Simulation summary

With HSE06 on r2SCAN geometries, we obtain for a Zn atom (bonded to 4 O; 2.30 Å from the defect) at interstitial H (charge -1; as a hydroxyl; nearest metals Zn at 2.3 Å, Zn at 2.3 Å, Zn at 2.4 Å, Zn at 2.5 Å and Zn at 2.7 Å) in amorphous ternary oxide containing indium and zinc in a mole ratio of 1 to 3 (remark: such values missed their lab check; a learned potential made the glass; it may ionize in a larger cell; metals trap two of the electrons, and in HSE06 such forms are almost never as stable as charge +1; includes a lasting rearrangement of the glass) a quadrupole coupling C_Q of ⁶⁷Zn of 26.7 MHz.